reaction Ir(CH2CHCHCH2)(Cp)* → Ir(cyclo[CCHCHCHCH])(CH2CHCHCH2)* + H* on Ir(111) precovered with 5.6 CO per nm², slab cell with a surface area of 1.61 nm² / rev-vdW-DF2 (remark: this method missed its lab check on clean surfaces' barriers; the barrier may be too low, as DFT didn't follow the whole path; any barrier to entering the layer is left out) / energy of the activated complex relative to the reactant in the gas phase: -0.73 eV
the reaction CH3CH2I* → CH3CHI* + H* on Rh(111) precovered with 9.9 F per nm², 1.01 nm² cell / harmonic transition-state theory on rev-vdW-DF2 (remark: this method missed its lab check on clean surfaces' barriers) / log10 k<sub>f</sub>(200 °C) in s⁻¹: 5.3 / log10 k<sub>f</sub>(300 °C) in s⁻¹: 6.5 / log10 k<sub>f</sub>(400 °C) in s⁻¹: 7.4
reaction Ti(CH3)Cl3* → Ti(CH2)Cl3* + H* on Al-terminated γ-TiAl(110) precovered with 3.7 CH3CH(CH2)CH3 per nm², slab cell with a surface area of 1.37 nm² / rev-vdW-DF2 (remark: this method missed its lab check on clean surfaces' barriers; the barrier may be too high, as the path starts above the reactants' lowest state; the surface itself rearranges; the layer rearranges into a higher form than its reference, and a lower one may exist; may include a further rebuilding of the surface) / ΔΔE_TS (covered − clean, each vs. gas phase): 1.04 eV
Y at the [1-210](10-11) STGB in hcp Ru (tilt axis [1-210], boundary plane (10-11)), one solute per 0.66 nm² of GB, occupying the Ru site that is most compressed / r2SCAN (remark: this method missed its lab check) / E<sub>seg</sub> vs. substitutional solute in bulk Ru (E<sub>seg</sub> < 0: segregation favored): 0.34 eV
monoclinic (P21/c) Hf0.5Zr0.5O2 with Er on 6.25% of the cation sites and compensating vacancies on 1.56% of the O sites, clamped to the polar phase's (001) plane at 0% biaxial strain, in its own lowest orientation, one quasi-random Hf15Zr15Er2O63 cell / r2SCAN+rVV10 (remark: not checked against measurements) / relative energy with respect to the ferroelectric Pca2_1 film: -21.7 meV per formula unit
alpha-quartz O<sub>2</sub>Si, As replacing Si neighboring Zr replacing Si, charge 0, spin 1/2, about C1 symmetry, nucleus: Zr with 5 O at 1.92 to 2.84 Å, part of the defect, 3.25 Å from the atom with the most spin / PBEsol on HSE06 geometries (remark: this charge is never the stable one) / e²qQ/h (⁹¹Zr): 42.4 MHz / net spin within the atom's Voronoi cell: 0.001 electrons
hexagonal La<sub>2</sub>O<sub>3</sub> (P-3m1, #164), N replacing O neighboring Si replacing La, charge -1, spin 1/2, on the O site with 4 La at a mean 2.39 Å, about C1 symmetry, nucleus: La with 7 O at 2.32 to 2.74 Å, 6.71 Å from the atom with the most spin / r2SCAN on HSE06 geometries (remark: this charge is never the stable one; the cell is far too small for this state; the isotropic part lacks core polarization) / isotropic HFCC for lanthanum-139: 21.7 MHz / axial component T of the ¹³⁹La A-tensor (A∥ = a<sub>iso</sub> + 2T): -0.41 MHz
fluorinated m-HfO<sub>2</sub>(001) with 7.6 bridging F/nm², Si atom (in Cl3Si; bonded to 3 Cl, and to O of the surface) of reacted SiCl4 (split into Cl3Si (on Hf and O) and Cl (on Hf)), adsorbate coverage of 0.95 per nm² / HSE06 ΔSCF on r2SCAN+rVV10 geometries (remark: not checked against measurements; one of several forms of this termination; the surface is metastable, as it has a lower form; other products may be lower) / Si 2p3/2 XPS peak shift in binding energy, referenced to Si with 4 bonded Cl neighbours in SiCl<sub>4</sub> vapour: -0.99 eV
bare Mo(110), C atom (bonded to 2 H, N and C) of intact adsorbed HNEtMe, coverage 0.89 per nm² / r2SCAN+rVV10 / carbon–hydrogen bond length: 1.10 Å / carbon–nitrogen bond length: 1.49 Å / internuclear distance of the carbon-carbon bond: 1.51 Å / height relative to the topmost heavy atom of the surface before adsorption: 3.2 Å
wurtzite AlN, Ti replacing Al, neutral charge state with 1 unpaired electron / PBEsol (partly with r2SCAN force constants) + T-matrix (remark: not checked against measurements; leaves out scattering by the defect's spin or reorientation; the force constants are rough; sensitive to a small gap between the defect's levels) / lowest resonant phonon-scattering frequency, sharp or broad, from the scattering phase shifts: 3.5 THz
WOF<sub>4</sub> adsorbate on a tetragonal WSi<sub>2</sub>(112) slab with Si termination and a pre-existing F adlayer of 14.5 atoms nm⁻², slab cell with a surface area of 1.24 nm² / optB88-vdW//rev-vdW-DF2 (remark: the same calculation in rev-vdW-DF2 missed its lab check on clean surfaces; the surface itself rearranges; the layer has a lower arrangement that the search missed; may include a further rebuilding of the surface) / E<sub>ad</sub> (negative = bound): -0.66 eV
isolated B adatom on single-layer hexagonal BN / HSE06+D3(BJ)//r2SCAN+rVV10 (remark: not checked against measurements) / E<sub>ad</sub>, free-atom reference (negative for exothermic adsorption): -0.616 eV
AlSb (F-43m), recoiling Al atom, bonded to 4 Sb, 144-atom cell at 0 K, kicked about 3° off [110], 38° from pointing at a bonded neighbour, on a line that passes 0.2 Å from the Al atom 4.4 Å ahead, one trajectory after a recoil of 11.9 eV / r2SCAN molecular dynamics / displacement of the primary knock-on atom from its lattice site at 406.05 fs: 7.01 Å / displacement of the primary knock-on atom from its lattice site at 610.58 fs: 5.86 Å / displacement of the primary knock-on atom from its lattice site at 914.6 fs: 4.04 Å / displacement of the primary knock-on atom from its lattice site at 1367.49 fs: 4.07 Å
an extra Ar atom in amorphous WSi2, in one cell, at the highest saddle of the easiest endless path, with nearby atoms W 2.59, Si 2.61, Si 2.62, Si 2.65, Si 2.70, W 3.21, W 3.32 Å away, without zero-point energy / RPBE on rescaled r2SCAN geometries (remark: not checked against measurements; for H in metallic glasses such barriers are mostly above the measured ones; a learned potential made the glass) / E<sub>a</sub>,perm per atom (Ar gas reference): 8.57 eV
SiHCl<sub>2</sub> adsorbed on the CO-precovered Si-terminated CoSi<sub>2</sub>(111) surface (3.6 CO/nm²), slab cell with a surface area of 1.12 nm² / rev-vdW-DF2 / shortest interfacial Si–Co bond, adsorbate Si to surface Co: 2.28 Å / d<sub>min</sub>(Si_ads-Si_surf): 2.83 Å / longest Cl-Si bond length in the adsorbate: 2.13 Å / intramolecular Si–H bond length of the adsorbed species: 1.50 Å
rutile O<sub>2</sub>Ti, Y replacing Ti, charge 0, spin 1/2, about C1 symmetry, nucleus: O with 3 Ti at 1.94 to 2.00 Å, 2.76 Å from the atom with the most spin / r2SCAN on HSE06 geometries (remark: the sign means little, as η is near 1) / e²qQ/h for ¹⁷O: 1.36 MHz
ordered Hf<sub>0.5</sub>Zr<sub>0.5</sub>O<sub>2</sub> (Pc, #7), Mg replacing Hf neighboring N replacing O, polar orthorhombic phase, Hf and Zr in alternate (001) planes, charge +2, spin 1/2, on the O site with 2 Hf and 1 Zr at a mean 2.11 Å, about C1 symmetry, nucleus: O with 1 N at 1.34 Å, 1 Mg at 2.09 Å, 1 Zr at 2.39 Å and 1 Hf at 2.89 Å, 1.34 Å from the atom with the most spin / r2SCAN on HSE06 geometries / e²qQ/h for ¹⁷O: -12.2 MHz / net spin within the atom's Voronoi cell: 0.197 electrons
amorphous multicomponent oxide with In, Ga and Zn cations in a mole ratio of 1:2:1, Ga atom (bonded to 5 O; to 4 O without the defect; 3.24 Å from the defect) at interstitial H (charge -1; as H on metal; nearest metals Ga at 1.6 Å, Ga at 1.8 Å, Ga at 2.8 Å, In at 3.0 Å and Ga at 3.2 Å) / LAK on r2SCAN geometries (remark: such values missed their lab check; a learned potential made the glass; usually not the lowest form at this charge; the sign means little, as η is near 1) / ⁷¹Ga quadrupole coupling constant (C_Q): 20.2 MHz
Hf_Mo defect at a depth of 0.1 Å in Mo/Si-terminated tetragonal MoSi<sub>2</sub>(110) / BEEF-vdW on rescaled rev-vdW-DF2 geometries (remark: the same calculation in rev-vdW-DF2 missed its lab check on pure metals) / energy to replace one molybdenum atom with hafnium using the elemental solids as reservoirs: -0.13 eV / E<sub>seg</sub> (vs. equivalent site 4.6 Å deep, negative when this site is preferred): -1.21 eV
amorphous InZnO_x (In/Zn = 1/5), O atom (bonded to 1 In and 3 Zn at 1.92 to 2.17 Å), no defects, quench #3 / r2SCAN with semicore states (remark: such values missed their lab check; a learned potential made the glass) / electric quadrupole coupling constant C_Q of the O-17 nucleus: 2.55 MHz
H_i in a-In-Zn-O (In:Zn = 1:1), S1 (162-atom structural model) / HISS + transition-state theory with r2SCAN prefactors (remark: a learned potential made the glass; the activation energy is too high, to judge by measurements) / log D<sub>0</sub> (base 10, D<sub>0</sub> in cm²/s) from the Arrhenius relation D = D<sub>0</sub> exp(-E<sub>a</sub>/kT), q = +1, 100 to 400 °C: -1.4
bixbyite In2O3 (Ia-3), As on O's site, net spin 0 μB at charge +3 and 1 μB at charge +2, in a metastable form at charge +3 / DD-r2SCAN (remark: it has rearranged away from the named sites; a lower electronic state was found; one charge is never the lowest (negative U); one vibration describes it poorly; from an extrapolated curve; such values missed their lab check) / S<sub>HR</sub> in charge state +2, from the geometry of charge state +3: 53
4H-CSi, Be replacing Si neighboring F replacing C, ground-state configuration in each charge state / DD-r2SCAN (remark: not checked against measurements) / lowest principal elastic dipole moment at charge +1 and E<sub>F</sub> = E<sub>v</sub> (positive sign: defect expands the lattice): 0.3 eV / intermediate principal value of the elastic dipole tensor (positive = expansive) for charge state +1, Fermi level at the VBM: 0.6 eV / largest principal value of the elastic dipole tensor in charge state +1 with the Fermi level at the VBM (positive for lattice expansion): 5.5 eV
a-La<sub>2</sub>Hf<sub>2</sub>O<sub>7</sub>, reaction La-O + H2O → La-OH + H-O of one molecule with one La-O bond, reacting bond 2.5 Å, picked for a low product, attacked La CN(O) = 7, leaving O CN = 2 Hf + 1 La, angles to the bond 105°/108° / rev-vdW-DF2 on r2SCAN+rVV10 geometries (remark: barely checked against measurements; a learned potential made the glass; other bonds change too; probably about 0.2 eV too low, to judge by coupled cluster on molecules; the search is unsure in glasses with a metal; the attacked bond doesn't fully break; the energy may include a settling of the glass) / relative TS energy ΔE<sub>TS</sub> (w.r.t. the gas-phase reactant and guest-free glass): 0.00 eV